According to LAK ΔSCF on r2SCAN geometries, a Zn atom (neighbours O at 1.95, 1.96, 1.99 and 2.01 Å; nearest metal In at 2.89 Å; 2.93 Å from the defect) at interstitial H (charge +1; as a hydroxyl; nearest metals Ga at 2.4 Å, Zn at 2.5 Å, In at 2.9 Å, Zn at 2.9 Å and Zn at 3.0 Å) in amorphous InGaZnO4 of low density (5.24 g/cm³) (remark: not checked against measurements; a learned potential made the glass; includes a lasting rearrangement of the glass; without the cell's charged background, about 0.2 eV higher per unit of positive charge) has a Zn 2p chemical shift in binding energy, referenced to the average of all Zn sites in the defect-free film of 0.28 eV.